DFT results

formula & space group & system & theory & remark & result \\
\hline
zinc-blende AlAs & F-43m & interstitial Ni, neutral & HSE06 & - & distance from Ni to As (the 3 nearest As) 2.38 Å; distance from Ni to Al (the 3 nearest Al) 2.44 Å \\
zinc blende BAs & - & Ni incorporated on the B sublattice, charge -1, 2 unpaired electrons & PBEsol & from a small supercell, whose images affect the defect strongly & distance from Ni to As (the 4 nearest As) 2.19 Å \\